Calculated properties

Formula	Case	Functional	Remark	Result
amorphous oxide with a metal composition of In:Ga:Zn = 2:1:3	O atom (bonded to 3 In and 1 Zn at 2.01 to 2.36 Å), defect-free, melt-quenched sample 1	LAK on r²SCAN geometries	such values missed their lab check; a learned potential made the glass	¹⁷O quadrupole coupling constant (C_Q) 1.83 MHz
Si(001)-(2×1):H surface (termination intact outside the sites involved)	band of the twist of SiH2 bonded to two Si (one mode per cell) at the reacting site before the step Cl* + H* → HCl(g) (with one atom from each of two neighbouring top atoms that aren't dimerised (SiH-Cl and SiH-H); each site atom also has an outer H), slab model with a cell area of 2.4 nm²	rev-vdW-DF2	-	harmonic normal-mode frequency 578 cm⁻¹